Computed values

crystal & symmetry & method & volume [Å³/atom] \\
\hline
Re₂S₃Se & Pm & r2SCAN+D3(BJ) & 18.4 \\